Calculated properties

| Compound | System | Functional | Remark | BE(Ru 3d5/2) relative to the Fermi edge with single-line experimental calibration [eV] | Ru 3d5/2 CLS relative to the substrate component [eV] | Initial-state component of the Ru 3d5/2 binding energy shift with respect to the substrate line [eV] | Final-state component of the Ru 3d5/2 CLS (referenced to the substrate line) [eV] |
|---|---|---|---|---|---|---|---|
| bare Ru(0001) | surface Ru atom (bonded to 9 Ru, and to 2 C of the adsorbate; 0.1 Å above the adsorbate-free surface's top heavy atom) beside intact adsorbed Ru(acac)3, coverage 0.63 per nm² | r2SCAN ΔSCF on r2SCAN+rVV10 geometries | its lab check passed, but had no case like this; partly dissociated, with a bond stretched by over 18% | 279.64 | -0.36 | -0.40 | 0.04 |